First-principles data

[hybrid DFT (HSE06)] RhPt (I41/amd, tetragonal), neutral Pt vacancy, 32-site supercell: DOS near E_F (about ±0.4 eV) = 1.066 states/eV per atom
[hybrid DFT (HSE06)] Cu7GaAl4 (P-1), neutral Cu vacancy (next to 5 Al, 6 Cu and 1 Ga), 24-atom cell: DOS near E_F (about ±0.4 eV) = 0.191 states/eV per atom
[HISS] Pt3Pd3Zn (P63/m, hexagonal), neutral O at an interstitial site, 28-site supercell: DOS near E_F (about ±0.4 eV) = 0.716 states/eV per atom
[DFT-PBEsol] Mg2RhAl4Ge2 (C2/m, monoclinic), neutral Rh antisite on the Ge site, 36-site supercell: DOS near E_F (about ±0.4 eV) = 0.237 states/eV per atom
[AM05] Sr2Pd3CuZn4 (P-4m2, tetragonal): DOS near E_F (about ±0.4 eV) = 0.373 states/eV per atom
[DFT (r2SCAN)] Ba2Ag4Bi3Sb (P-4m2), neutral Ag vacancy (site 3 of 3), 30-atom cell: DOS near E_F (about ±0.4 eV) = 0.392 states/eV per atom
[SCAN+rVV10] Zr6SiSb2 (P31m), Nb substituting for Zr (12-fold site), 1 in 18: DOS near E_F (about ±0.4 eV) = 0.688 states/eV per atom
[DFT (r2SCAN)] Mg3Y3Pt2Al (P31m): DOS near E_F (about ±0.4 eV) = 0.649 states/eV per atom
[optB86b-vdW] B2 NiAl (Pm-3m, cubic): DOS near E_F (about ±0.4 eV) = 0.440 states/eV per atom
[hybrid DFT (HSE06)] MoRh2 (Pnma, orthorhombic), Fe-for-Rh substitution (site 1 of 2), substitution level 1/16: DOS near E_F (about ±0.4 eV) = 0.415 states/eV per atom
[hybrid DFT (HSE06)] AgCuAl6 (Fm-3m, cubic), neutral O at an interstitial site, 32-site supercell: DOS near E_F (about ±0.4 eV) = 0.301 states/eV per atom
[DFT-PBEsol] Fe4PtPd3 (Pmma), neutral Pd-on-Pt antisite, 32-atom cell: DOS near E_F (about ±0.4 eV) = 0.793 states/eV per atom, spin polarisation near the Fermi level = -53.53 %, net spin magnetic moment per cell = 51.29 μ_B, maximum atom-resolved spin moment = 2.940 μ_B
[DFT (LDA)] YAlSi (P31m), neutral O interstitial, 27-atom cell: DOS near E_F (about ±0.4 eV) = 0.410 states/eV per atom
[DFT (r2SCAN)] TiW2 (I4/mmm, tetragonal), neutral W antisite on the Ti site, 27-site supercell: DOS near E_F (about ±0.4 eV) = 0.869 states/eV per atom
[hybrid DFT (HSE06)] Ta3Au2 (I4/mmm, tetragonal): DOS near E_F (about ±0.4 eV) = 0.456 states/eV per atom
[DFT-PBEsol] Nb2RhAl3 (P63/mmc, hexagonal): DOS near E_F (about ±0.4 eV) = 0.571 states/eV per atom
[mBEEF] Ta4WC2N3 (Cm, monoclinic), neutral Ta vacancy (next to 4 C and 2 N), 30-site supercell: DOS near E_F (about ±0.4 eV) = 0.324 states/eV per atom
[DFT-PBEsol] Cu3SbSe4 (I-42m, tetragonal), Mg-for-Sb substitution, substitution level 1/4: DOS near E_F (about ±0.4 eV) = 0.476 states/eV per atom
[DFT (r2SCAN)] PtAuBi2 (R-3m, rhombohedral): DOS near E_F (about ±0.4 eV) = 0.404 states/eV per atom
[r2SCAN+D3(BJ)] Zr10Si7 (P-31m): DOS near E_F (about ±0.4 eV) = 0.547 states/eV per atom
[DFT (LDA)] AuCu3-type UPb3 (Pm-3m), Cd substituting for Pb, 1 in 24 (remark: not the ground state): DOS near E_F (about ±0.4 eV) = 2.049 states/eV per atom, spin polarisation near the Fermi level = 62.79 %, net spin magnetic moment per cell = 19.25 μ_B, maximum atom-resolved spin moment = 2.199 μ_B
[hybrid DFT (HSE06)] BaMgPdZn (R3m, rhombohedral), Cd-for-Mg substitution, substitution level 1/8: DOS near E_F (about ±0.4 eV) = 0.464 states/eV per atom
[r2SCAN+SOC] Sr2IrAuC (P4/mmm), P substituting for C, 1 in 6: DOS near E_F (about ±0.4 eV) = 0.334 states/eV per atom
[hybrid DFT (HSE06)] δ-Al3Ni2 (P-3m1), Hg substituting for Al (11-fold site), 1 in 18: DOS near E_F (about ±0.4 eV) = 0.236 states/eV per atom